Simulation summary

compound, system, functional, remark, 0/-1 trap level above the valence band edge of 4H-SiC [eV]
O vacancy with added NH near the interface of nitrided SiO2 on the polar faces of 4H-SiC, "nitrided SiO2/4H-SiC(0001) Si-face interface 1, 0.9 Å into the amorphous SiO2", HISS, one site in one model; one charge is only metastable; the passivant doesn't stay bonded at the defect; includes a wider rearrangement of the stack; the same calculation in HSE06 missed its lab check, 4.11